First-principles data

Formula  Symmetry  Functional  Static k value
α-hafnium oxyphosphate  C2/m  r2SCAN  8.9